Calculated properties

r2SCAN predicts that an In atom (bonded to 5 O at 2.06 to 2.24 Å) (the lower in coupling of 2 such) in amorphous In-Zn-O with In:Zn = 2:1 (defect-free, quenched sample 8) (remark: such values missed their lab check, which had only other elements; a learned potential made the glass) has a quadrupole coupling C_Q of ¹¹⁵In of -164 MHz and a field-gradient asymmetry η of 0.14.
r2SCAN predicts that an In atom (with a share of the trapped electrons; neighbours O at 2.19, 2.24, 2.40 and 2.50 Å; nearest metal Zn at 2.62 Å; 1.8 Å from the defect) at an O vacancy with one H 2.8 Å away (charge -1; as H on metal; the missing O was bonded to 2 In and 1 Zn; the metals nearest to the vacant site are In at 1.8 Å, Zn at 1.9 Å, In at 2.5 Å, Zn at 2.7 Å and In at 3.6 Å) in amorphous In-Zn-O with In:Zn = 5:1 (remark: such values missed their lab check, which had only other elements; a learned potential made the glass; it may ionize in a larger cell; metals trap two of the electrons, and in HSE06 such forms are almost never as stable as charge +1; the sign means little, as η is near 1) has a quadrupole coupling C_Q of ¹¹⁵In of 219 MHz and a field-gradient asymmetry η of 0.86.
r2SCAN predicts that an In atom (bonded to 7 O; 2.85 Å from the defect) at interstitial H (charge +1; as a hydroxyl; nearest metals In at 2.5 Å, In at 2.5 Å, In at 2.6 Å, In at 2.9 Å and Ga at 3.0 Å) in amorphous In-Ga-O with In:Ga = 2:1 (remark: such values missed their lab check, which had only other elements; a learned potential made the glass) has a quadrupole coupling C_Q of ¹¹⁵In of -159 MHz and a field-gradient asymmetry η of 0.84.
LAK on r2SCAN geometries gives an In atom (bonded to 4 O and 1 H; to 5 O without the defect; 2.36 Å from the defect) at an O vacancy holding two H (charge 0; as two H on metals; the missing O was bonded to 4 In; nearest metals In at 2.1 Å, In at 2.2 Å, In at 2.4 Å, In at 2.9 Å and In at 3.9 Å) in amorphous In₂O₃ (a-In₂O₃) (remark: such values missed their lab check, which had only other elements; a learned potential made the glass) a quadrupole coupling C_Q of ¹¹⁵In of -260 MHz.
LAK on r2SCAN geometries gives an In atom (neighbours O at 2.19, 2.21, 2.21, 2.22 and 2.23 Å; H at 1.78 Å; nearest metal In at 3.11 Å; 1.78 Å from the defect) at an O vacancy with one H 3.6 Å away (charge -1; as H on metal; the missing O was bonded to 3 In and 1 Ga; the metals nearest to the vacant site are Ga at 1.3 Å, In at 1.7 Å, In at 2.6 Å, In at 2.6 Å and In at 3.7 Å) in amorphous In-Ga-O with In:Ga = 3:1 (remark: such values missed their lab check, which had only other elements; a learned potential made the glass; metals trap two of the electrons, and in HSE06 such forms are almost never as stable as charge +1) a quadrupole coupling C_Q of ¹¹⁵In of -265 MHz and a field-gradient asymmetry η of 0.34.
HSE06 on r2SCAN geometries predicts that an In atom (bonded to 5 O; 2.95 Å from the defect) at interstitial H (charge +1; as a hydroxyl; nearest metals Ga at 2.3 Å, Ga at 2.4 Å, In at 2.8 Å, Ga at 2.9 Å and In at 3.0 Å) in amorphous 1:2:1 indium-gallium-zinc oxide (remark: such values missed their lab check, which had only other elements; a learned potential made the glass; includes a lasting rearrangement of the glass) has a quadrupole coupling C_Q of ¹¹⁵In of -262 MHz.
r2SCAN predicts that an In atom (bonded to 5 O at 2.06 to 2.21 Å) in amorphous In-Ga-O with In:Ga = 1:2 (defect-free, quenched sample 3) (remark: such values missed their lab check, which had only other elements; a learned potential made the glass) has a quadrupole coupling C_Q of ¹¹⁵In of -118 MHz and a field-gradient asymmetry η of 0.48.
r2SCAN gives an In atom (bonded to 6 O at 2.09 to 2.47 Å) in amorphous phase of InGaZnO₄ (3 K/ps quench) (defect-free, quenched sample 6) (remark: such values missed their lab check, which had only other elements; a learned potential made the glass) a quadrupole coupling C_Q of ¹¹⁵In of -150 MHz and a field-gradient asymmetry η of 0.09.
r2SCAN gives an In atom (bonded to 6 O at 2.04 to 2.35 Å) (the lower in coupling of 2 such) in amorphous In-Ga-Zn oxide (In:Ga:Zn = 3:2:1) (defect-free, quenched sample 5) (remark: such values missed their lab check, which had only other elements; a learned potential made the glass; the sign means little, as η is near 1) a quadrupole coupling C_Q of ¹¹⁵In of -209 MHz and a field-gradient asymmetry η of 0.98.
HSE06 on r2SCAN geometries predicts that an In atom (bonded to 5 O; to 6 O without the defect; 2.32 Å from the defect) at an O vacancy (charge +2; the missing O was bonded to 2 In and 2 Zn; nearest metals Zn at 2.1 Å, In at 2.3 Å, In at 2.3 Å, Zn at 2.4 Å and Zn at 3.5 Å) in amorphous In-Ga-Zn oxide (In:Ga:Zn = 2:1:3) (remark: such values missed their lab check, which had only other elements; a learned potential made the glass) has a quadrupole coupling C_Q of ¹¹⁵In of 293 MHz.
r2SCAN gives an In atom (bonded to 6 O; 3.77 Å from the defect) at an O vacancy with one H 3.7 Å away (charge -1; as H on metal; the missing O was bonded to 4 Zn; the metals nearest to the vacant site are Zn at 1.3 Å, Zn at 1.7 Å, Zn at 1.7 Å, Zn at 2.8 Å and In at 3.3 Å) in amorphous In-Zn-O with In:Zn = 1:3 (remark: such values missed their lab check, which had only other elements; a learned potential made the glass; it may ionize in a larger cell; metals trap two of the electrons, and in HSE06 such forms are almost never as stable as charge +1; includes a lasting rearrangement of the glass) a quadrupole coupling C_Q of ¹¹⁵In of -125 MHz and a field-gradient asymmetry η of 0.68.